First-principles data

[vdW-DF-cx] cubic Na2KP [Fm-3m], (110)-oriented surface, t_film = 10.1 Å: theoretical smallest direct gap = 0.173 eV
[SCAN+rVV10] tetragonal AuCs5Br4 [I4/mmm], (110)-oriented surface, t_film = 14.4 Å (remark: doubtful: it includes the strain energy of another functional's geometry): surface energy = 0.14 J/m2
[PET-MAD-S 1.6 (machine-learned potential)] rhombohedral BiSnAg [R-3m], neutral Ag-on-Sn antisite (AgSn), 24-atom supercell, elemental reference states: formation energy = 0.65 eV
[OFR2] monoclinic InAg2Au6 [C2/m] (remark: doubtful): density of states within about 0.2 eV of the Fermi level = 0.251 states/eV per atom